{"compound": "PbFCl-type BaFCl", "system": "at the lattice parameters of BaFBr", "method": "PBEsol+D3", "remark": "without LO-TO splitting", "highest phonon wavenumber at q = 0 (without LO–TO splitting) [cm^-1]": 266}